Al2Si2O7 [C2/c]; r²SCAN; formation enthalpy -3.1 eV/atom [lab value: Al2Si2O7 (metakaolinite): formation enthalpy = -792.7 kcal/mol (298 K)]
TaMnSi4 [P4/mmm]; r²SCAN; formation enthalpy -0.3 eV/atom
BiInSe2 [P21/m]; r2SCAN+rVV10; formation enthalpy -0.4 eV/atom
La4Cu3Si3HI [P3m1]; r²SCAN; formation enthalpy -0.8 eV/atom
aluminum sulfide [Cc]; r²SCAN; formation enthalpy -1.2 eV/atom [lab value: Al2S3 (P61): formation enthalpy = -172.9 kcal/mol (298 K, combustion microbomb calorimetry)]
La8Ta7SiO31F [P1]; r2SCANh; formation enthalpy -3.5 eV/atom
Sr29Pb2La2Cr31O128 [I-4]; GGA-PBEsol; formation enthalpy -2.4 eV/atom
CsLaAu2Bi2 [P63/mmc]; r²SCAN; formation enthalpy -0.7 eV/atom
Mn9Ag2Al5 [P4mm]; r²SCAN; formation enthalpy -0.2 eV/atom
TaW2Mo2 [R-3m]; r²SCAN; formation enthalpy -0.1 eV/atom
LaSbSe [P4/nmm]; r²SCAN; formation enthalpy -1.8 eV/atom
Rb2Nb40Sb11Te4I2 [Imm2]; r2SCAN+rVV10; formation enthalpy -0.4 eV/atom
ScZr2Ta3C6 [C2/m]; r²SCAN; formation enthalpy -0.9 eV/atom
TaWS [P4/nmm]; r²SCAN; formation enthalpy -0.5 eV/atom
Mn2As2O7 [C2]; r²SCAN; formation enthalpy -1.6 eV/atom
SiSF2 [Amm2]; r²SCAN; formation enthalpy -2.4 eV/atom